Calculated properties

| formula | symmetry | case | method | remark | defect formation enthalpy ΔHf [eV] |
|---|---|---|---|---|---|
| IrCuAl2 | Cmme | neutral Al-on-Cu antisite, 32-atom cell, from the pure elements | r2SCAN | - | 1.4 |
| FeCo2PtNi4 | Pmmm | neutral Co vacancy, 32-atom cell, from the pure elements | SevenNet-0 (machine-learned potential) | - | 0.9 |
| orthorhombic La2Pd4GaAl3 | C222 | neutral H at an interstitial site (H_i), 30-site supercell, all Δμ = 0 relative to the elemental phases | PET-MAD-S 1.6 (machine-learned potential) | doubtful: it relaxed to a cell whose proportions differ from the given one's by over 8% | -0.1 |
| hexagonal Zr2S | P6_3/mmc | neutral missing S atom (v_S), supercell size: 24 atoms, chemical potential limit: S-rich | r²SCAN+SOC | doubtful: it includes the strain energy of another functional's geometry | 4.7 |
| orthorhombic CrRu3 | Imm2 | neutral Ru antisite on the Cr site (Ru_Cr), supercell size: 36 atoms, chemical potential limit: Cr-rich | TM | doubtful: it includes the strain energy of another functional's geometry | -0.3 |
| triclinic Sc5Ir3 | P-1 | neutral missing Ir atom (v_Ir) (9-fold site), supercell size: 32 atoms, chemical potential limit: Sc-rich | PBEsol | - | 0.5 |
| cubic TaVFe4 | F-43m | neutral Ta antisite on the vanadium site (Ta_V), 24-site supercell, all Δμ = 0 relative to the elemental phases | r2SCAN | - | -0.5 |
| orthorhombic ordered AlAs0.8Sb0.2 | Imm2 | neutral Li at an interstitial site (Li_i), 30-site supercell, all Δμ = 0 relative to the elemental phases | PBEsol | doubtful: it includes the strain energy of another functional's geometry | 0.4 |
| monoclinic Pb3Cd2S5 | C2/m | neutral missing S atom (v_S) (site 3 of 3), 30-site supercell, all Δμ = 0 relative to the elemental phases | SCAN | doubtful: it includes the strain energy of another functional's geometry | 2.2 |
| Mg3Y2Si3N8 | Pm | neutral H interstitial, 32-atom cell, from the pure elements | PBEsol | - | 0.4 |
| cubic Au3In | Pm-3m | neutral missing In atom (v_In), supercell size: 32 atoms, chemical potential limit: Au-rich | r2SCAN | doubtful | 0.1 |
| trigonal Sn2PtS2Se4 | P3m1 | neutral S antisite on the Se site (S_Se) (site 3 of 4), 63-site supercell, all Δμ = 0 relative to the elemental phases | r²SCAN+rVV10 | - | -0.1 |